Calculated properties

Ca4AgPSe2 (Cmmm); HSE06; computed band gap: 1.41 eV
BiAuCa2 (Fm-3m, cubic); r²SCAN; volume per atom: 27.2 Å³/atom
VAlEu2O6 (Fm-3m, cubic); r²SCAN; volume per atom: 10.8 Å³/atom
Rb4OIBr (I4mm, tetragonal); r²SCAN+rVV10; net magnetic moment μ: 0.00 μB per atom
Ni4K2P3 (Amm2, orthorhombic); r²SCAN+rVV10; net magnetic moment μ: 0.00 μB per atom
NiAsP (Pmn21, orthorhombic); r²SCAN; volume per atom: 15.0 Å³/atom
Co3SrO6 (Cm, monoclinic); r²SCAN+U; E_f: -1.61 eV atom⁻¹
Ni2FeTi (P4/mmm, tetragonal), kelvin: 600; PBEsol+DMFT at 600 K, paramagnetic; paramagnetic DMFT band gap: 0.0 eV
BeCo3ScB (P6/mmm, hexagonal); r²SCAN; density ρ: 6.16 g/cm3; energy relative to competing phases: 25 meV atom⁻¹; cohesion energy: 5.04 eV atom⁻¹; DOS at the Fermi level: 0.53 per eV per atom
Rh2CdIn (Fm-3m); r²SCAN; net magnetic moment μ: 0.00 μB per atom
MnNi2Ge (Pmmn, orthorhombic); r²SCAN; density ρ: 8.48 g/cm3; energy relative to competing phases: 15 meV atom⁻¹; cohesion energy: 4.39 eV atom⁻¹; DOS at the Fermi level: 0.46 per eV per atom
NiK2I2Br2 (I4/mmm, tetragonal); r²SCAN linear response, mean field; T_N^MFA (linear response): 542 K
SnRu2O2Cl4 (C2/m); HSE06; computed smallest direct band-gap energy E_g,dir: 1.21 eV
Mn4NF5 (Cmmm, orthorhombic); r²SCAN+U; computed band gap: 1.80 eV
spinel Sc2ZnS4; HSE06+D3; computed band gap: 1.50 eV [measured: band gap = 2.1 eV (spinel)]
Zn2MnBa2P2O2 (I4/mmm, tetragonal); r²SCAN; density ρ: 5.54 g/cm3; energy relative to competing phases: 92 meV atom⁻¹; cohesion energy: 4.07 eV atom⁻¹; DOS at the Fermi level: 0.06 per eV per atom
MgEuSrH6 (P3m1, trigonal); r²SCAN+rVV10; volume per atom: 11.6 Å³/atom
Rb2CuF4 (Cmce); PBE; net magnetic moment μ: 0.14 μB per atom
NiCoSe2 (Cm); r²SCAN; density ρ: 5.94 g/cm3; energy relative to competing phases: 118 meV atom⁻¹; cohesion energy: 3.82 eV atom⁻¹; DOS at the Fermi level: 0.06 per eV per atom
SnCsBr2Cl (Pnma, orthorhombic); r²SCAN+rVV10; E_f: -1.47 eV atom⁻¹
Na6Si2O7 (P1); HSE06; computed band gap: 5.04 eV
LiSnF3 (R-3); HSE06+D3; volume per atom: 12.8 Å³/atom
Sn3TlAuK4 (Cc, monoclinic); r²SCAN; computed band gap: 0.71 eV
Rb3Pb3Bi (R3c); r²SCAN; density ρ: 5.51 g/cm3; energy relative to competing phases: 43 meV atom⁻¹; cohesion energy: 2.20 eV atom⁻¹